Calculated properties

| formula | symmetry | system | functional | work function φ [eV] |
|---|---|---|---|---|
| Sc₂S(10-10) surface | No. 194 | 5.9 Å film | HSEsol | 3.37 |
| Mg4CuGa | C2/c | (001) surface, 7.2 Å film | DFT-HSE06 | 3.68 |
| Bi₃Sn₂Au₄(100) surface | No. 12 | 11.8 Å film | MS-B86bl | 4.08 |
| Mn₂YGeSi | - | (100)-oriented film, about 8 Å thick | DFT-PBEsol | 4.25 |
| WMo3ReS10 | Cm | sheet, 1 layer | r2SCAN+D3(BJ) | 4.25 |
| MnP-type RhGe(001) surface | - | 12.9 Å film | DFT-PBEsol | 4.62 |
| ZnPdRhMg(110) surface | No. 216 | 8.6 Å film | MVS | 4.35 |
| Co₈Ir(001) surface | No. 139 | 7.0 Å film | DFT-r2SCAN | 4.40 |